When helium in an interstitial position in Pd (Fm$\bar{3}$m, cubic) (other low-energy He position, CN = 4 (Pd), 1.61 Å to the nearest regular Pd lattice site) is calculated with r2SCAN (remark: run without spin, though r2SCAN would give the crystal moments), the shortest He-Pd interatomic distance is 1.89 Å.